compound, symmetry, case, method, remark, surface energy γ [J m-2]
Nb3Cr3C, Fd-3m, "(331) surface, no spin", r2SCAN, -, 3.09
monoclinic Ni19Ge12 (201) surface, C2, no spin, r2SCAN, -, 1.60
orthorhombic Ta3Al (221) surface, Cmcm, -, LDA, -, 2.59
rhombohedral YMgCu10 (11-23) surface, R3m, -, r2SCAN, -, 1.53
rhombohedral MnNi4Ga3 (01-15) surface, R-3m, -, r2SCAN, -, 1.54
PdAu2Te6, P-31m, (2-1-11) surface, r2SCAN+rVV10, -, 0.38
MgGeBr4, P2/m, (001) surface, r2SCAN+rVV10, -, 0.10
hexagonal MnNiAs (11-22) surface, P-62m, -, r2SCAN, -, 1.14
tetragonal Ti2Mo3Si3 (321) surface, I4/m, -, r2SCAN, -, 2.50
monoclinic Ca2MgTeO6 (011) surface, P21/c, -, r2SCAN+rVV10, -, 1.61
Ti8O13, R-3, (11-23) surface, r2SCAN, -, 0.80
tetragonal Fe5Ni3 (101) surface, P4/mmm, -, r2SCAN, -, 2.49
monoclinic ordered Hf2.5Zr0.5N2 (11-2) surface, C2/m, -, r2SCAN, -, 1.68
orthorhombic Fe5Ni (010) surface, Cmmm, -, r2SCAN+rVV10, -, 2.68
BiMg2VO6, Cmcm, (130) surface, r2SCAN, may be polar, 1.52
cubic SmPd3S4 (110) surface, Pm-3n, -, r2SCAN, -, 0.90
Eu3InN, Pm-3m, (111) surface, r2SCAN, perhaps lowered by a distortion, 0.73
monoclinic Zr2TiN2 (201) surface, C2/m, -, r2SCAN, -, 1.96
tetragonal Ti2CrRh (212) surface, P4/mmm, -, r2SCAN, -, 2.53
rhombohedral CdAlBiTe (01-15) surface, R3m, -, r2SCAN+rVV10, may be polar, 0.57
ZnTiN2, P3m1, (01-11) surface, r2SCAN, may be polar, 1.52
NaBa4Ga2B8O18Br3, P42nm, (210) surface, r2SCAN, perhaps lowered by a distortion, 0.88
orthorhombic Zr3SiO (132) surface, Cmcm, -, PBEsol, -, 1.98
tetragonal BaSe2S (001) surface, P-421m, -, r2SCAN, -, 0.36